[r2SCAN ΔSCF on r2SCAN+rVV10 geometries] bare (001) surface of C54-TiSi2, surface Ti atom (bonded to H and 8 Si, and to P of the adsorbate; level with the adsorbate-free surface's top heavy atom) beside reacted PH3 (split into PH2 (on Si and Ti) and H (on Si and Ti)), surface coverage 0.64 nm⁻² (remark: its lab check passed, but had no case like this; the thin slab distorts; the surface is metastable, as it has a lower form; its calibration, in a metal, may not carry over; other products may be lower): Ti 2p3/2 BE (vs. EF, one-point calibration to experiment) = 453.85 eV
[r2SCAN ΔSCF on r2SCAN+rVV10 geometries] clean TiN(100) slab, surface Ti atom (bonded to 5 N, and to F of the adsorbate; level with the adsorbate-free surface's top heavy atom; one of 4 alike) beside intact adsorbed MoF6, surface coverage 0.86 nm⁻² (remark: its lab check passed, but had no case like this; its calibration, in a metal, may not carry over): Ti 2p3/2 BE (vs. EF, one-point calibration to experiment) = 454.97 eV